First-principles data

- electron-induced dipolar dissociation of gaseous GeF(OH)3 into F⁻ and Ge(OH)3⁺: r2SCAN-D4//ωB97X-D3(BJ) (remark: not checked against measurements) 0 K thermochemical limit for the reaction 9.85 eV
- gas-phase dissociative ionization e⁻ + ZrH(NHMe)3 → ZrH(NHMe)2 + NHMe⁺ (rearranged) + 2 e⁻: r2SCAN-D4//ωB97X-D3(BJ) (remark: not checked against measurements) 0 K thermochemical limit for the reaction 10.06 eV
- gas-phase dissociative ionization e⁻ + SiHMe → SiMe + H⁺ + 2 e⁻: B2GP-PLYP-D3(BJ)//ωB97X-D3(BJ) (remark: not checked against measurements) 0 K thermochemical limit for the reaction 16.70 eV
- the gas-phase dissociative electron attachment e⁻ + HONO → N(OH) + O⁻, parent molecule: nitrous acid: ωB97M-V//ωB97X-D3(BJ) (remark: not checked against measurements) 0 K thermochemical limit for the reaction 4.02 eV
- reaction Rh(SiH3)(CO)3(g) + e⁻ → Rh(SiH3)(CO)2⁺(g) + CO(g) + 2e⁻: B2GP-PLYP-D3(BJ)//ωB97X-D3(BJ) (remark: not checked against measurements) 0 K thermochemical limit for the reaction 9.48 eV
- the gas-phase dissociative ionization e⁻ + SnH(NMe2) → Sn(NMe2)⁺ + H + 2 e⁻: PBE0-D3(BJ)//ωB97X-D3(BJ) (remark: not checked against measurements) 0 K thermochemical limit for the reaction 8.96 eV
- reaction CHF=CF(g) + e⁻ → CHFC(g) + F⁻(g), parent molecule: 1,2-difluorovinyl radical: r2SCAN-D4//ωB97X-D3(BJ) (remark: not checked against measurements) 0 K thermochemical limit for the reaction 1.50 eV
- CHClBr + Br⁻ channel of DEA to gaseous CHClBr2: B2GP-PLYP-D3(BJ)//ωB97X-D3(BJ) (remark: not checked against measurements) 0 K thermochemical limit for the reaction -0.76 eV
- negative-ion formation pathway Mo(OH) + e⁻ → OH⁻ + Mo in the gas phase: r2SCAN-D4//ωB97X-D3(BJ) (remark: not checked against measurements) 0 K thermochemical limit for the reaction 1.93 eV
- the gas-phase dissociative ionization e⁻ + nPr → C3H6 + H⁺ + 2 e⁻, parent molecule: propyl radical: B2GP-PLYP-D3(BJ)//ωB97X-D3(BJ) (remark: not checked against measurements) 0 K thermochemical limit for the reaction 14.95 eV
- electron-impact fragmentation of InH3(NH3) gas into the anion InH3⁻ and the cation NH3⁺: ωB97M-V//ωB97X-D3(BJ) (remark: not checked against measurements) 0 K thermochemical limit for the reaction 10.32 eV
- gas-phase dissociative ionization e⁻ + RuCp(allyl)(CO) → RuCp(CO) + allyl⁺ + 2 e⁻: PBE0-D3(BJ)//ωB97X-D3(BJ) (remark: not checked against measurements) 0 K thermochemical limit for the reaction 11.72 eV
- the gas-phase ion-pair formation e⁻ + tmeda → (CH3)2NCH2CH2⁺ (rearranged) + NMe2⁻ + e⁻, parent molecule: tetramethylethylenediamine: B2GP-PLYP-D3(BJ)//ωB97X-D3(BJ) (remark: not checked against measurements) 0 K thermochemical limit for the reaction 7.37 eV
- gas-phase electron-impact dissociative ionization SbCl + e⁻ → Sb⁺ + Cl + 2e⁻: ωB97M-V//ωB97X-D3(BJ) (remark: not checked against measurements; an atom's spin-orbit lowering may be too small) 0 K thermochemical limit for the reaction 11.74 eV
- gas-phase dissociative ionization e⁻ + APTES → CH3CH2OSi(CH2CH2)(OCH2CH3)2⁺ + CH2NH2 + 2 e⁻, parent molecule: (3-aminopropyl)triethoxysilane: ωB97M-V//ωB97X-D3(BJ) (remark: not checked against measurements) 0 K thermochemical limit for the reaction 9.64 eV
- gas-phase electron-impact dissociative ionization ReH + e⁻ → Re⁺ + H + 2e⁻: B2GP-PLYP-D3(BJ)//ωB97X-D3(BJ) (remark: not checked against measurements) 0 K thermochemical limit for the reaction 9.87 eV